First-principles data

- MgZnS₂ (P-4m2): r²SCAN lattice constant a 3.901 Å, lattice constant c 5.546 Å
- Pb₅Sn₂Se₇ (Immm): r²SCAN lattice constant a 4.337 Å, lattice constant b 6.137 Å, lattice constant c 30.37 Å
- Sr2CoMoO6 (I4/m), Na substituting for Sr, 1 in 6: r²SCAN (remark: not the ground state) lattice constant a 5.508 Å, lattice constant c 7.935 Å, mean distance from the doped site to its 12 nearest neighbours 2.801 Å, change in volume per atom -1.494 %
- Cd₂Zn₂Se₃Te (C2), point defect I_Te, 1-in-4 replacement: r²SCAN lattice constant a 13.32 Å, lattice constant b 6.068 Å, lattice constant c 6.083 Å, mean distance from the doped site to its 4 nearest neighbours 2.948 Å, change in volume per atom 1.847 %
- Ti₃InN (R-3m), point defect Nb_Ti, 1-in-21 replacement: PBEsol lattice constant a 5.911 Å, lattice constant c 7.186 Å, mean distance from the doped site to its 2 nearest neighbours 2.201 Å, change in volume per atom 0.472 %
- WMoNi₂ (P4/mmm), point defect Ta_W, 1-in-8 replacement: r²SCAN lattice constant a 3.733 Å, lattice constant c 3.744 Å, mean distance from the doped site to its 12 nearest neighbours 2.667 Å, change in volume per atom 0.410 %
- BaCu₂In (R-3m): r²SCAN lattice constant a 4.518 Å, lattice constant c 17.06 Å, density 6.263 g/cm³, mean distance to the nearest neighbour 2.765 Å, shortest distance between two atoms 2.629 Å
- Fe3CoNi4 (R3m): PBEsol lattice constant a 2.454 Å, lattice constant c 48.51 Å